{"formula": "cubic CaLaAgGa", "sg": "F-43m, #216", "case": "cell parameters taken from CaLaCuGa", "xc": "PBEsol+SOC", "near-Fermi-level density of states (DOS, window half-width ≈ 0.2 eV) [states/eV per atom]": 0.671}
{"formula": "tetragonal BaFeRhP₂", "sg": "I-4m2, #119", "xc": "PBEsol", "near-Fermi-level density of states (DOS, window half-width ≈ 0.2 eV) [states/eV per atom]": 0.443}
{"formula": "tetragonal NbPt₃", "sg": "P4/mmm, #123", "xc": "LDA", "near-Fermi-level density of states (DOS, window half-width ≈ 0.2 eV) [states/eV per atom]": 0.780, "avg. Fermi velocity v_F [10⁵ m/s]": 5.553}
{"formula": "orthorhombic Ni₃Cu₂Ge", "sg": "Cmmm, #65", "xc": "HSE06", "near-Fermi-level density of states (DOS, window half-width ≈ 0.2 eV) [states/eV per atom]": 0.263, "G_H [GPa]": 67.95, "Young's modulus E in the Hill approximation [GPa]": 180.0, "isotropic Poisson ratio (VRH)": 0.325, "speed of sound (longitudinal, polycrystalline) [km s⁻¹]": 5.349, "speed of sound (shear waves, polycrystal) [km s⁻¹]": 2.726}